Calculated properties

With MACE-MPA-0 (machine-learned potential), we obtain for Mg3SiGe2N3P3 (P31m) a bulk modulus K of 101 GPa. With PET-OMat-S (machine-learned potential), we obtain for rhombohedral Sc3AlGa4S12 (R3) a bulk modulus K of 70 GPa. With MACE-MPA-0 (machine-learned potential), we obtain for rhombohedral Ge7Si3 (R3m) a bulk modulus K of 77 GPa. Calculations on orthorhombic AuCuSn2 (Pnnm) with PET-MAD-S 1.6 (machine-learned potential) yield a bulk modulus K of 82 GPa. Calculations on cubic Ti3Fe5 (Im-3m) with PET-OMat-S (machine-learned potential) yield a bulk modulus K of 165 GPa. Calculations on monoclinic Al2PAs (Pm) with DFT-PBE yield a bulk modulus K of 75 GPa. With EAM (force field), we obtain for rhombohedral NiCu4 (R-3m) a bulk modulus K of 145 GPa. Calculations on monoclinic Al4SiO8 (C2/m) with rigid-ion Morse (force field) yield a bulk modulus K of 203 GPa. Experiment gives Al4SiO8 (mullite, Pbam) a bulk modulus of 166.5 GPa (single crystal, 298 K, derived from single-crystal elastic constants, resonant ultrasound spectroscopy). Calculations on monoclinic PtPdSi2 (P2_1/m) with MACE-MPA-0 (machine-learned potential) yield a bulk modulus K of 164 GPa. With DFT (LDA), we obtain for rhombohedral InScGaAlO6 (R3) a bulk modulus K of 214 GPa. Calculations on La2Ni2Ga3Al (Cmmm) with DFT-PBE yield a bulk modulus K of 83 GPa. Calculations on indium arsenide with DFT (LDA) yield a bulk modulus K of 60 GPa. Experimentally, it has a bulk modulus of 57.2 GPa.